HSE06 hybrid DFT gives ordered Rb$_{0.5}$Na$_{2.5}$As [Immm, orthorhombic] (+1% biaxial strain in the (010) plane) a computed minimum direct band gap of 0.362 eV, an E(ε) − E(0) of 0.781 meV atom⁻¹ and an average in-plane stress (tensile positive) of 0.344 GPa. r2SCAN-L predicts that PdPbI$_{6}$ [R-3m, rhombohedral] (-0.75% biaxial strain in the (0001) plane) has an average volume per atom of 42.5 Å³ per atom. OFR2 gives WPtGe [Pnma, orthorhombic] a mean density of states in a window of roughly ±0.4 eV centred on E$_{F}$ of 0.619 states/eV per atom. PET-OMat-S (machine-learned potential) gives RuCoSi4 [R-3m] a minimum optical phonon frequency ω$_{min}$ at the Γ point (imaginary modes negative) of 71.91 cm^-1. PBEsol+DMFT predicts that Mn$_{2}$CoPt$_{2}$Pd$_{3}$ [Amm2, orthorhombic] (on the lattice of Mn2CoPt2Ni3) has a largest persistent d-electron local moment in the paramagnet of 3.687 μB and a maximum equal-time d-shell moment of 3.830 μB. GGA-PBEsol gives TiMo$_{4}$Cu [F-43m, cubic] a heat of formation of 0.40 eV per atom. MACE-MPA-0 (machine-learned potential) predicts that Zr3NbAl2C2 [P-3m1] (P-3m1 order with 17% unlike pairs) has a bulk elastic modulus of 137 GPa. PET-OMAD-S (machine-learned potential) gives In2ZrC [P63/mmc] (remark: doubtful: it relaxed to a cell whose proportions differ from the given one's by over 8%) a Hill shear modulus of 47.40 GPa, a polycrystalline Young's modulus (Hill) of 123.5 GPa, an elastic constant C$_{11}$ of 155.9 GPa, an elastic constant C$_{12}$ of 76.34 GPa, an elastic constant C$_{13}$ of 71.09 GPa and an elastic constant C$_{33}$ of 191.2 GPa. GGA-PBEsol predicts that PbSn2ZnTe4 [Pmm2] (at 0.5 GPa) has a computed bandgap of 0.00 eV. r2SCAN meta-GGA predicts that ScPt$_{5}$As [P4/mmm, tetragonal] has a mean density of states in a window of roughly ±0.2 eV centred on E$_{F}$ of 0.211 states/eV per atom, a Hill shear modulus of 76.35 GPa, a polycrystalline Young's modulus (Hill) of 204.1 GPa, an elastic constant C$_{11}$ of 296.9 GPa, an elastic constant C$_{12}$ of 174.3 GPa and an elastic constant C$_{13}$ of 160.6 GPa. r2SCAN meta-GGA predicts that Cd$_{2}$AlNS$_{2}$ [Cmc2$_{1}$, orthorhombic] has a heat of formation of -0.87 eV per atom. r2SCAN meta-GGA gives Ag$_{2}$Te$_{2}$S [C2/m, monoclinic] (-1.5% uniaxial strain along [010]) a mean density of states in a window of roughly ±0.2 eV centred on E$_{F}$ of 0.417 states/eV per atom, an E(ε) − E(0) of 0.313 meV atom⁻¹ and an applied uniaxial stress (σ > 0 for tension) of -0.300 GPa. AM05+SOC predicts that CsMoSO$_{6}$ [P312, trigonal] has a mean density of states in a window of roughly ±0.2 eV centred on E$_{F}$ of 0.256 states/eV per atom, a largest single-site spin moment (m$_{max}$) of 0.294 μB and a magnitude of the largest atomic orbital magnetic moment of 0.002 μB. MACE-MPA-0 (machine-learned potential) predicts that Sr$_{12}$Ag$_{2}$TlIn [Cmmm, orthorhombic] has a heat of formation of -0.18 eV per atom. r2SCAN meta-GGA gives CuAuIn$_{3}$ [P2/m, monoclinic] (on the lattice of PdAuIn3) an avg. NN distance r$_{NN}$ of 2.750 angstrom and a mean bond length between the Cu site and its 11 nearest neighbours of 2.942 angstrom. DFT-LDA gives RbMnTe$_{2}$ [I-4m2, tetragonal] an average volume per atom of 30.8 Å³ per atom.